Computed values

methylated amorphous SiO₂ with 2.8 Si-CH₃/nm² and 1.4 OH/nm² (model of SiOCH), reaction Ru(chd)(CO)3 → Ru(chd)(CO)2* + CO (Ru(chd)(CO)3 = tricarbonyl(1,3-cyclohexadiene)ruthenium), surface cell area 1.45 nm², p = 10 Pa by transition-state theory on HSE06-D3(BJ)//r²SCAN+rVV10 (remark: not checked against measurements; one patch of a glass that a learned potential made; the slab may have a lower form; with estimated vibrations) -> E_a,des of the gaseous product at 250 °C (Arrhenius) 0.34 eV, log10[k_des(product) (s⁻¹)] at 250 °C 11.4
a-Al₂O₃ (7.2 OH/nm²), reaction O-H* + SiMe2(nOct)(NMe2) → O-SiMe2(nOct)* + HNMe2 (SiMe2(nOct)(NMe2) = (dimethylamino)dimethyl(octyl)silane), surface cell area 2.22 nm², p = 10 Pa by transition-state theory on ωB97M-V//r²SCAN+rVV10 (remark: not checked against measurements; one patch of a glass that a learned potential made; the slab has a lower form) -> E_a,des of the gaseous product at 250 °C (Arrhenius) 0.41 eV, log10[k_des(product) (s⁻¹)] at 250 °C 12.2
amorphous Si₃N₄ with 4.3×10¹⁴ cm⁻² NH₂ and 4.3×10¹⁴ cm⁻² NH, reaction N-H* + Ru(EtCp)(NC4H4) → N-Ru(EtCp)* + pyrrole (Ru(EtCp)(NC4H4) = (ethylcyclopentadienyl)(pyrrolyl)ruthenium), surface cell area 1.16 nm², p = 10 Pa by transition-state theory on ωB97M-V//r²SCAN+rVV10 (remark: not checked against measurements; its edge-sharing tetrahedra may be unusually reactive; one patch of a glass that a learned potential made; the slab has a lower form) -> E_a,des of the gaseous product at 250 °C (Arrhenius) 1.13 eV, log10[k_des(product) (s⁻¹)] at 250 °C 7.8
a-HfO₂ (6.7 OH/nm²), reaction O-H* + Zr(NMe2)4 → O-Zr(NMe2)3* + HNMe2 (Zr(NMe2)4 = tetrakis(dimethylamido)zirconium), surface cell area 1.19 nm², p = 10 Pa by transition-state theory on ωB97M-V//r²SCAN+rVV10 (remark: not checked against measurements; an upper limit; one patch of a glass that a learned potential made; with estimated vibrations) -> E_a,des of the gaseous product at 250 °C (Arrhenius) 1.01 eV, log10[k_des(product) (s⁻¹)] at 250 °C 9.4
Cu native-oxide surrogate, Cu₂O(100) with 5.6 bridging OH per square nanometer, reaction O-H* + MoF6 → O-MoF5* + HF, surface cell area 1.43 nm², p = 10 Pa by transition-state theory on rev-vdW-DF2//r²SCAN+rVV10 (remark: not checked against measurements; a structure isn't fully relaxed) -> E_a,des of the gaseous product at 250 °C (Arrhenius) 0.44 eV, log10[k_des(product) (s⁻¹)] at 250 °C 10.7
bare Cu(111) slab, reaction C2H5S* + H2 → EtSH + H* at a full inhibitor layer of ethanethiol (bound by EtSH → C2H5S* + ½ H2; 6.1 per nm²), surface cell area 1.48 nm², p = 10 Pa by transition-state theory on rev-vdW-DF2//r²SCAN+rVV10 (remark: r2SCAN+rVV10 missed its lab check on layers' densities and losses) -> E_a,des of the gaseous product at 250 °C (Arrhenius) 0.48 eV, log10[k_des(product) (s⁻¹)] at 250 °C 12.1
Si(100)-(2×1):OH,H (one pair per dimer, OH confined to one side of the dimer row), reaction OH* + BuSH → SBu* + H2O (BuSH = butanethiol), surface cell area 1.18 nm², p = 10 Pa by transition-state theory on r²SCAN+rVV10 (remark: not checked against measurements) -> E_a,des of the gaseous product at 250 °C (Arrhenius) 0.40 eV, log10 of the pre-exponential of the product desorption step in s⁻¹ at 250 °C 15.9, log10[k_des(product) (s⁻¹)] at 250 °C 12.0